Task: estimate the HSEsol result for the (110) surface of InCu3O2 (Cmce) (4.6 Å film).
Answer: calculated band gap 1.96 eV

Task: estimate the hybrid DFT (HSE06) result for the (110) surface of Sc4FeGa3 (P4/mmm) (11.3 Å film).
Answer: calculated band gap 0.00 eV

Q: What does hybrid DFT (HSE06) give for a BaMg<sub>2</sub>Au(11-20) slab (R3m, No. 160) (d<sub>slab</sub> = 7.2 Å)?
A: The calculated band gap is 0.00 eV.

Task: estimate the hybrid DFT (HSE06) result for the (010) surface of Ba2CoB2O6 (C2/m) (7.9 Å film) (remark: not the ground state).
Answer: calculated band gap 4.08 eV

Q: What does optB86b-vdW give for an Y<sub>2</sub>AgSe(110) slab (Cmcm, No. 63) (d<sub>slab</sub> = 11.7 Å)?
A: The calculated band gap is 0.00 eV.

Q: What does HISS give for Ba<sub>4</sub>Sr<sub>2</sub>Ca<sub>3</sub> (C2/m, No. 12)?
A: The calculated band gap is 0.00 eV.

Task: estimate the HSEsol result for the (100) surface of Zr3Fe (Cmcm) (6.5 Å film).
Answer: calculated band gap 0.00 eV

Q: What does HISS give for a KO(110) slab (Cmce, No. 64) (d<sub>slab</sub> = 9.6 Å)?
A: The calculated band gap is 3.12 eV.

Task: estimate the DFT (r2SCAN) result for K<sub>2</sub>Sb<sub>2</sub>STe<sub>2</sub>Se (P1, No. 1).
Answer: calculated band gap 1.19 eV

Task: estimate the M06-2X result for MgZn<sub>3</sub>Si<sub>4</sub>N<sub>8</sub> (C2, No. 5).
Answer: calculated band gap 7.49 eV

Q: What does EV93 give for a BaTeI(010) slab (Immm, No. 71) (d<sub>slab</sub> = 13.0 Å)?
A: The calculated band gap is 1.62 eV.

Q: What does DFT (PBEsol) give for the (10-10) surface of CoSn8 (P-62m) (13.9 Å film)?
A: The calculated band gap is 0.00 eV.

Task: estimate the r2SCAN+SOC result for a MoIr<sub>5</sub>(010) slab (C2/m, No. 12) (d<sub>slab</sub> = 7.7 Å).
Answer: calculated band gap 0.00 eV

Q: What does HSEsol give for a MgZn<sub>3</sub>SSe<sub>3</sub>(11-20) slab (P3m1, No. 156) (d<sub>slab</sub> = 6.0 Å)?
A: The calculated band gap is 3.42 eV.

Q: What does HISS+SOC give for SrCa8Bi6 (R-3)?
A: The calculated band gap is 0.87 eV.

Q: What does hybrid DFT (HSE06) give for the (110) surface of Rh4CoGa5 (P4/mmm) (8.4 Å film)?
A: The calculated band gap is 0.00 eV.

Task: estimate the DFT (r2SCAN) result for forsterite (Mg<sub>2</sub>SiO<sub>4</sub>).
Answer: calculated band gap 5.67 eV
Measurements on it find a band gap of 8.8 eV (forsterite, olivine, approximate).

Q: What does evGW0@r2SCAN give for Ca<sub>2</sub>Ti<sub>2</sub>S<sub>3</sub>O<sub>3</sub> (Fmm2, No. 42)?
A: The calculated band gap is 2.52 eV.

Q: What does PBEsol+DMFT give for a 2D sheet of MnCr<sub>2</sub>O<sub>8</sub> (P-3, No. 147) (2-layer stack)?
A: The calculated band gap is 1.87 eV.

Task: estimate the DFT (r2SCAN) result for ScIn<sub>2</sub>AlN<sub>4</sub> (R3m, No. 160).
Answer: calculated band gap 2.07 eV

Q: What does HISS give for a 2D sheet of InSbSe (Pm, No. 6) (2-layer stack)?
A: The calculated band gap is 1.75 eV.

Task: estimate the hybrid DFT (HSE06) result for Y<sub>2</sub>ZrP<sub>3</sub> (I4/mmm, No. 139).
Answer: calculated band gap 0.00 eV

Task: estimate the hybrid DFT (HSE06) result for a ScZr<sub>8</sub>(10-10) slab (P6/mmm, No. 191) (d<sub>slab</sub> = 22.3 Å).
Answer: calculated band gap 0.00 eV

Task: estimate the hybrid DFT (HSE06) result for a Co<sub>2</sub>Pd(10-10) slab (P-62m, No. 189) (d<sub>slab</sub> = 15.5 Å).
Answer: calculated band gap 0.00 eV